DFT results

Task: estimate the rev-vdW-DF2 result for Mo_4/h-BN monolayer (unreacted adsorbed state) (remark: the same calculation in r2SCAN+rVV10 missed its lab check; the flat form isn't level).
Answer: energy of the heaped or upright form less the flat-lying form -0.46 eV

Q: What does rev-vdW-DF2 give for a cluster of 2 tungsten atoms on the (101) face of α-cristobalite SiO2 bearing 4.9 NH2 groups per square nanometer (unreacted adsorbed state) (remark: the same calculation in r2SCAN+rVV10 missed its lab check; rests on an intact structure that is metastable against reacting with the surface; the surface is metastable, as it has a lower form; the flat form isn't level)?
A: The energy of the heaped or upright form less the flat-lying form is -0.01 eV.

Task: estimate the rev-vdW-DF2 result for Ni_6 cluster on monolayer WSe2 (unreacted adsorbed state) (remark: the same calculation in r2SCAN+rVV10 missed its lab check; the flat form isn't level).
Answer: energy of the heaped or upright form less the flat-lying form -1.05 eV

Task: estimate the PBEsol result for a 2-atom Ir cluster on TiN(111), with a full layer of O in the places of the next N, and H on one O in three (unreacted with the surface) (remark: the same calculation in r2SCAN+rVV10 missed its lab check; rests on an intact structure that is metastable against reacting with the surface; an idealized termination).
Answer: energy of the heaped or upright form less the flat-lying form 0.30 eV